melt-quenched amorphous InGaZnO4 (quench rate 270 K/ps), O atom (bonded to 4 Zn; 3.07 Å from the defect) at interstitial H (charge -1; as H on metal; nearest metals Zn at 1.6 Å, Zn at 2.0 Å, In at 2.7 Å, Ga at 2.8 Å and Zn at 3.1 Å) by r²SCAN (remark: not checked against measurements; a learned potential made the glass; usually not the lowest form at this charge; includes a lasting rearrangement of the glass; without the cell's charged background, about 0.2 eV higher per unit of positive charge; with the core hole its sign may differ) → initial-state O 1s binding-energy shift (relative to its element's mean in the defect-free film) -0.16 eV, initial-state O 1s binding-energy shift (relative to the same atom without the defect) 0.12 eV